Computed values

Calculations on the gas-phase reaction Hf(NMe2)3(acac) → Hf(NMe2)3 + acac (acac: acetylacetonato) with PBE0-D3(BJ) yield a smallest Hf-O interatomic distance to the leaving ligand in the reactant of 2.152 angstrom, an upper end of the range of Hf–O distances to the leaving ligand in the optimized reactant structure of 2.160 angstrom, a total Mayer-Wiberg bond order to the leaving ligand of 0.93, a q_Bader(leaving ligand) in the reactant of -0.73 e and an electronic dissociation energy to frozen fragments of 622 kJ mol⁻¹.
With PBE0-D3(BJ), we obtain for the gas-phase reaction HfCl3(O2CH) → HfCl3 + O2CH a smallest Hf-O interatomic distance to the leaving ligand in the reactant of 2.151 angstrom, an upper end of the range of Hf–O distances to the leaving ligand in the optimized reactant structure of 2.223 angstrom, a total Mayer-Wiberg bond order to the leaving ligand of 0.87, a q_Bader(leaving ligand) in the reactant of -0.69 e and an electronic dissociation energy to frozen fragments of 581 kJ mol⁻¹.